{"compound": "Al4SbAs3", "space_group": "P-43m", "method": "PBEsol", "directionally averaged hole effective mass (harmonic mean) [mₑ]": 0.199, "G_H [GPa]": 36.11, "Young's modulus E in the Hill approximation [GPa]": 91.79, "elastic stiffness coefficient c11 [GPa]": 99.82, "elastic stiffness coefficient c12 [GPa]": 50.26}
{"compound": "AlCsSe2", "space_group": "Fd-3m", "method": "PBEsol", "remark": "doubtful", "directionally averaged hole effective mass (harmonic mean) [mₑ]": 0.783}
{"compound": "SnCd4S6", "space_group": "Cc", "method": "LDA", "directionally averaged hole effective mass (harmonic mean) [mₑ]": 0.474}
{"compound": "Cd5Mg3O8", "space_group": "Pm", "method": "PBEsol", "directionally averaged hole effective mass (harmonic mean) [mₑ]": 0.458}
{"compound": "PdCs2Cl6", "space_group": "Fm-3m", "method": "PBEsol", "remark": "doubtful", "directionally averaged hole effective mass (harmonic mean) [mₑ]": 1.923}
{"compound": "Li3As2SbO6", "space_group": "C2/m", "method": "PW91", "directionally averaged hole effective mass (harmonic mean) [mₑ]": 1.442}
{"compound": "Ti2ZrHfO8", "space_group": "C222", "method": "PBE", "remark": "doubtful", "directionally averaged hole effective mass (harmonic mean) [mₑ]": 2.728}
{"compound": "MoS2", "system": "2D form, biaxially strained in plane by +2.4%", "method": "non-SCC DFTB+LJ (tight binding)", "directionally averaged hole effective mass (harmonic mean) [mₑ]": 0.590, "E(ε) − E(0) [meV atom⁻¹]": 23.59, "mean in-plane stress (σ_xx + σ_yy)/2 (negative in compression) [N/m]": 4.901}
{"compound": "Cd2SeS", "space_group": "Pmn21", "method": "PBEsol", "remark": "doubtful", "directionally averaged hole effective mass (harmonic mean) [mₑ]": 0.186}
{"compound": "CuAu-ordered Ga2PAs", "system": "+1.6% equibiaxial strain in (001), other strain components zero", "method": "PBE", "directionally averaged hole effective mass (harmonic mean) [mₑ]": 0.095, "E(ε) − E(0) [meV atom⁻¹]": 5.046, "avg. in-plane stress (+ = tension) [GPa]": 2.359}
{"compound": "ZrGeO4", "space_group": "Cmmm", "method": "r²SCAN", "directionally averaged hole effective mass (harmonic mean) [mₑ]": 1.712, "G_H [GPa]": 115.3, "Young's modulus E in the Hill approximation [GPa]": 296.3, "isotropic Poisson ratio (VRH)": 0.285, "aggregate compressional wave velocity V_P [km/s]": 8.220}
{"compound": "Zn3Cd2Mg2O7", "space_group": "R3m", "method": "BLYP+D3", "remark": "doubtful: the gap is so narrow that the bands may be inverted", "directionally averaged hole effective mass (harmonic mean) [mₑ]": 0.622}
{"compound": "β-TaNO", "system": "uniaxial ε_[100] = +1.5%, ε_⊥ = 0", "method": "LDA", "remark": "doubtful", "directionally averaged hole effective mass (harmonic mean) [mₑ]": 1.180}
{"compound": "Ba2SrF6", "space_group": "P-3m1", "system": "+1.12% shear, axes [0001] and [11-20]", "method": "optB88-vdW", "remark": "doubtful", "directionally averaged hole effective mass (harmonic mean) [mₑ]": 5.091}
{"compound": "TiHfO4", "space_group": "Pmn21", "system": "+1.12% shear, axes [001] and [010]", "method": "PBE", "remark": "doubtful", "directionally averaged hole effective mass (harmonic mean) [mₑ]": 4.073}
{"compound": "Sc5InN6", "space_group": "P-6m2", "method": "PBEsol", "directionally averaged hole effective mass (harmonic mean) [mₑ]": 0.298}
{"compound": "AlGa2InO6", "space_group": "Cm", "system": "uniaxial ε_[100] = -3%, ε_⊥ = 0", "method": "PBE", "directionally averaged hole effective mass (harmonic mean) [mₑ]": 2.696, "E(ε) − E(0) [meV atom⁻¹]": 6.913, "uniaxial stress (tension positive) [GPa]": -6.070}
{"compound": "Nb4Ta2S15", "space_group": "Cm", "method": "r²SCAN", "remark": "doubtful", "directionally averaged hole effective mass (harmonic mean) [mₑ]": 1.750}
{"compound": "Zr2PbBaO6", "space_group": "I4mm", "system": "biaxial ε_∥ = -1.6%, (001) plane", "method": "PBEsol", "directionally averaged hole effective mass (harmonic mean) [mₑ]": 0.941, "E(ε) − E(0) [meV atom⁻¹]": 6.981, "avg. in-plane stress (+ = tension) [GPa]": -4.462}
{"compound": "alpha-Ga2O3", "space_group": "R-3c", "system": "+3% equibiaxial strain in (0001), other strain components zero", "method": "PBEsol", "directionally averaged hole effective mass (harmonic mean) [mₑ]": 1.519, "avg. in-plane stress (+ = tension) [GPa]": 14.76}
{"compound": "defect chalcopyrite Ga2CdSe4", "system": "biaxial ε_∥ = +2%, (110) plane", "method": "r²SCAN", "directionally averaged hole effective mass (harmonic mean) [mₑ]": 0.378, "E(ε) − E(0) [meV atom⁻¹]": 4.610, "avg. in-plane stress (+ = tension) [GPa]": 1.499}
{"compound": "AgBP2S6", "system": "2D form, biaxially strained in plane by +0.75%", "method": "PBEsol", "directionally averaged hole effective mass (harmonic mean) [mₑ]": 0.817}
{"compound": "Lu2BiLaO6", "space_group": "P-3m1", "method": "PBE", "directionally averaged hole effective mass (harmonic mean) [mₑ]": 1.688}
{"compound": "PbSrSe2", "space_group": "R-3m", "method": "WC", "directionally averaged hole effective mass (harmonic mean) [mₑ]": 0.322}